Simulation summary

orthorhombic LiMnO2 [Fddd, orthorhombic], silver on the lithium site (Ag_Li), 1 out of 8
functional: DFT-HSE06
substitution energy: 4.9 eV

(11-20) rhombohedral CaPuO4 surface [R-3m, rhombohedral], 3.8 Å thick layer
functional: DFT-PBEsol
highest spin moment of any atom: 1.874 Bohr magnetons

BaYPt2P2 [P-3m1], (11-20) surface, 8.2 Å film
functional: v2-sregTM
theoretical Eg: 0.0 eV

orthorhombic Ir3Ru [Fmmm, orthorhombic]
functional: N12
theoretical Eg: 0.0 eV

WMo3SSe7 [Pm]
functional: GW (G0W0 from r2SCAN)
theoretical maximum gap around the Fermi energy: 1.342 eV
theoretical occupied-unoccupied gap: 1.342 eV

(010) orthorhombic CrGa2Sb2 surface [Ibam, orthorhombic], 11.7 Å thick layer
functional: DFT-r2SCAN
density of states within about 0.2 eV of the Fermi energy: 0.200 states/eV per atom
highest spin moment of any atom: 2.413 Bohr magnetons

monoclinic ZrO2 [P2_1/c, monoclinic], magnesium on the zirconium site (Mg_Zr), 1 out of 8
functional: DD-RSH-CAM
theoretical occupied-unoccupied gap: 3.679 eV
cell spin magnetic moment: 2 Bohr magnetons
highest spin moment of any atom: 0.879 Bohr magnetons

(110) tetragonal ScZr4N5 surface [I4/m, tetragonal], 20.3 Å thick layer
functional: DFT-r2SCAN
mean nearest-neighbour distance: 2.215 Å
film thickness (nucleus to nucleus): 19.30 Å
minimum interatomic distance: 2.063 Å

tetragonal Nb5Pt4Cu [P4/mmm, tetragonal], neutral missing platinum atom (v_Pt) (site 1 of 2), 40-site supercell
functional: DFT-r2SCAN
density of states within about 0.4 eV of the Fermi energy: 0.733 states/eV per atom

Rh2O3(II)-type Al2O3, palladium on the aluminum site (Pd_Al), 1 out of 16
functional: DFT-HSE06
theoretical maximum gap around the Fermi energy: 2.616 eV
theoretical occupied-unoccupied gap: 2.616 eV
cell spin magnetic moment: 1 Bohr magnetons
highest spin moment of any atom: 0.593 Bohr magnetons
lab value: undoped Al2O3 (phase not stated): band gap 8.8 eV (direct)

cubic K3ReH6 [Fm-3m, cubic]
functional: BLYP
theoretical maximum gap around the Fermi energy: 1.939 eV
theoretical occupied-unoccupied gap: 0.000 eV

SrSnO3 [R-3c], Ag substituting for Sr, 25% Ag
functional: r2SCAN+D3(BJ)-ATM
cell spin magnetic moment: 1 Bohr magnetons

Mn2Ga2Sn [P-3m1]
functional: PBEsol+DMFT
maximum long-time d-shell magnetic moment in the paramagnetic phase: 2.223 Bohr magnetons
maximum instantaneous local moment of a d shell: 2.766 Bohr magnetons

InGa2Al3Sb2P4 [P1]
functional: mBJ
hole conductivity effective mass (directional harmonic mean): 0.388 m_0

monoclinic Y2OS2 [P2_1/c, monoclinic], iodine on the sulfur site (I_S) (5-fold site), 1 out of 16
functional: optPBE-vdW
cell spin magnetic moment: 0.981 Bohr magnetons
highest spin moment of any atom: 0.091 Bohr magnetons

NbWMn4 [F-43m]
functional: PBEsol+DMFT
maximum long-time d-shell magnetic moment in the paramagnetic phase: 0.752 Bohr magnetons
maximum instantaneous local moment of a d shell: 2.175 Bohr magnetons

(100) tetragonal SrRuPF surface [P4/nmm, tetragonal], 4.0 Å thick layer
functional: DFT-HSE06
theoretical Eg: 0.5 eV

orthorhombic LuPtAl [Pnma, orthorhombic]
functional: DFT-PBEsol
density of states within about 0.4 eV of the Fermi energy: 0.462 states/eV per atom

tetragonal RuRh4Al5 [P4/mmm, tetragonal]
functional: DFT-r2SCAN
density of states within about 0.2 eV of the Fermi energy: 0.216 states/eV per atom

rhombohedral Nb3AuN [R-3m, rhombohedral], indium on the gold site (In_Au), 1 out of 7
functional: DFT-PBEsol
density of states within about 0.4 eV of the Fermi energy: 0.759 states/eV per atom

(010) orthorhombic ordered Hf0.5ZrTi0.5N surface [Amm2, orthorhombic], 15.2 Å thick layer
functional: DFT-PBEsol
density of states within about 0.2 eV of the Fermi energy: 0.752 states/eV per atom

cubic RhPd3 [Pm-3m, cubic]
functional: SCAN+rVV10
density of states within about 0.4 eV of the Fermi energy: 1.588 states/eV per atom

monoclinic ordered In0.75Al0.25As [Cm, monoclinic], iron on the aluminum site (Fe_Al) (site 2 of 2), 1 out of 6
functional: DFT-HSE06
remark: doubtful: the result may have an error that comes from the set-up or the analysis
theoretical maximum gap around the Fermi energy: 0.611 eV
theoretical occupied-unoccupied gap: 0.611 eV

(110) monoclinic LiAuS2 surface [C2/m, monoclinic], 12.6 Å thick layer
functional: DFT-HSE06
theoretical minimum direct band gap: 1.591 eV